Calculated properties

trigonal ordered Mg₀.₂₅Zn₀.₇₅O (P3m1) (under biaxial strain of +1% in the (0001) plane) was studied in DFT-PBEsol, where its min. optical phonon freq. at Γ (imag. as negative) equals 75.58 1/cm. tetragonal RuNiGeSi (P4mm) was studied in SevenNet-0 (machine-learned potential), where its min. optical phonon freq. at Γ (imag. as negative) equals -65.28 1/cm.